ZrSr2SiO6 (Fm-3m, No. 225), (100) facet / r2SCAN / surface energy 1.29 J/m2
Ni2PtAl3 (Cmmm), (010) surface, no spin / r2SCAN / surface energy 1.88 J/m2
ScLuO2 (R-3m, No. 166), (02-21) facet / r2SCAN / surface energy 1.27 J/m2
Bi2Mg3O10H4 (Cm, No. 8), (010) facet / r²SCAN+rVV10 / surface energy 1.07 J/m2
TiBa4N4 (P-1, No. 2), (101) facet / r2SCAN / surface energy 0.37 J/m2
ThGd2SiO4N2 (Cmc2_1, No. 36), (221) facet / r2SCAN (remark: may be polar) / surface energy 1.32 J/m2
InAu3Pd6 (R-3m, No. 166), (20-25) facet / r2SCAN / surface energy 1.21 J/m2
Al2Mg2Si6C7O3 (P-3m1, No. 164), (11-23) facet / r²SCAN+rVV10 (remark: perhaps lowered by a distortion) / surface energy 3.00 J/m2
BaCu2P4 (Fddd), (133) surface / r2SCAN / surface energy 0.64 J/m2
α-TiY2O5, (010) facet / r2SCAN / surface energy 1.17 J/m2
Zn12As7Te2 (Cm, No. 8), (511) facet / r2SCAN / surface energy 0.47 J/m2
MnSmSi2 (Cmcm, No. 63), (041) facet / r2SCAN / surface energy 1.29 J/m2
Sb3AsS4Br4 (P1, No. 1), (001) facet / r²SCAN+rVV10 / surface energy 0.26 J/m2
Rh2Ni4Ac3B6C3 (I4/mmm, No. 139), (112) facet, spin polarization neglected / r2SCAN / surface energy 1.30 J/m2
Au2Ta3C2 (R-3m, No. 166), (0001) facet / r2SCAN / surface energy 1.12 J/m2
Zr2Ge3 (Pmmn, No. 59), (001) facet / r2SCAN / surface energy 1.13 J/m2
ordered ThTe1.5Se0.5 (P2_1/m, No. 11), (011) facet / r²SCAN+rVV10 / surface energy 0.70 J/m2
ErCs3As2 (Ibam, No. 72), (010) facet / r2SCAN / surface energy 0.15 J/m2
B5AsP4 (I-4, No. 82), (321) facet / r²SCAN+rVV10 (remark: may be polar) / surface energy 2.41 J/m2
LaIn2 (Imma), (001) surface / r2SCAN / surface energy 0.83 J/m2
Cu4O3(O2) (P-4m2), (102) surface / PBEsol / surface energy 0.75 J/m2
Ta2WAu2C2 (R3m), (0001) surface / r2SCAN / surface energy 1.27 J/m2
SrIrIn4 (Pmma), (012) surface / r2SCAN / surface energy 0.85 J/m2
Ga4In20PdRh11Te4 (Amm2, No. 38), (101) facet / r2SCAN / surface energy 0.90 J/m2
RuMg8Cu16Si7Se24S8 (Cm, No. 8), (221) facet / r2SCAN (remark: may be polar) / surface energy 0.57 J/m2
SiC2H4F4 (P-1, No. 2), (110) facet / r²SCAN+rVV10 / surface energy 0.07 J/m2
L12 AlCu3, (100) facet / r2SCAN / surface energy 1.77 J/m2
SnGa4Sb2Te (I-42m, No. 121), (102) facet / r²SCAN+rVV10 / surface energy 0.67 J/m2
AuNa23Si12O36 (P1, No. 1), (2-10) facet / r2SCAN / surface energy 0.44 J/m2
Sc4Hf3ZrFe16 (R3m), (0001) surface / r2SCAN / surface energy 2.33 J/m2
BeKP (P6_3/mmc, No. 194), (11-23) facet / r2SCAN / surface energy 0.58 J/m2
Mo4Cr4Re4Si23 (C2), (261) surface, no spin / r2SCAN (remark: may be polar) / surface energy 2.11 J/m2